DFT results

Within r2SCAN+U+rVV10, MgMnCl$_4$ in Fdd2 is found to have an E$_{form}$ of -1.88 eV/atom.
Within r2SCAN linear response, AuRuF$_6$ in P$\bar{1}$ is found to have a magnon bandwidth from linear-response theory of 175 meV, a Weiss temperature from linear-response exchange parameters of 24 K and a spin-wave speed c from linear-response exchange parameters of 22.5 km s⁻¹.
Within r2SCAN+rVV10, AgCuO$_2$ in P2$_1$/c (nonmagnetic calculation) is found to have a mass density of 7.45 g/cm^3, a cohesive energy of 3.77 eV/atom and a density of states at the Fermi level of 0.064 per eV per atom.
Within r2SCAN+U, Mn$_2$GeO$_4$ in Fddd is found to have a computed E$_g$ of 1.91 eV.
Hf$_2$Ti$_3$Nb$_3$Ge$_2$ in I$\bar{4}$m2 was studied in r²SCAN, where its mass density equals 8.64 g/cm^3, its decomposition energy (negative if stable) equals 65 meV per atom, its cohesive energy equals 5.77 eV/atom and its density of states at the Fermi level equals 0.76 per eV per atom.
RbNaCrO$_4$ in P6$_3$ was studied in r2SCAN+rVV10, where its magnetic moment per atom equals 0.00 μB per atom.
Eu$_2$SF$_2$ in P$\bar{3}$m1 was studied in r²SCAN, where its mass density equals 6.22 g/cm^3, its decomposition energy (negative if stable) equals 19 meV per atom and its cohesive energy equals 5.23 eV/atom.
SnGe$_2$As$_3$ in C2/m was studied in optB86b-vdW, where its average volume per atom equals 24.9 Å³ per atom.